DFT results

I adatom on Ru(0001) precovered with 6.9 CH3 per nm², surface cell area 1.02 nm² by rev-vdW-DF2 → shortest bond from adsorbate I to surface Ru 2.72 Å
Ru/Si-terminated CsCl-type RuSi(110) precovered with 14.4 F per nm², with SiHI2 adsorbed, surface cell area 0.97 nm² by rev-vdW-DF2 (remark: the surface itself rearranges; the layer rearranges into a lower form than its reference; an adsorbed state may be short-lived; the layer has a lower arrangement that the search missed; the search may have missed a lower arrangement of the layer; may include a further rebuilding of the surface; the layer is metastable) → shortest bond from adsorbate I to surface Ru 2.88 Å, shortest bond from adsorbate I to surface Si 3.09 Å, shortest bond from adsorbate Si to surface Ru 2.49 Å, shortest bond from adsorbate Si to surface Si 2.76 Å, longest I-Si bond length within the adsorbate 2.55 Å, Si-H bond length within the adsorbate 1.48 Å